First-principles data

formula & symmetry & system & method & vdW-corrected r2SCAN phonon thermal conductivity κ$_{ph}$ in the direction of poorest heat conduction at room temperature [W/(m·K)] & ratio of the largest to the smallest principal lattice thermal conductivity at room temperature in r2SCAN with van der Waals interactions & mean relative phonon linewidth at room temperature (dispersion-corrected r2SCAN) [%] & off-diagonal fraction κ$_{OD}$/κ$_{L}$ at room temperature (BTE, r2SCAN) [%] \\
\hline
Be8SnTe10 & P2221 & temperature: 300 & Boltzmann equation in r2SCAN+rVV10 & 1.01 & 6.9 & 1.3 & 6.00 \\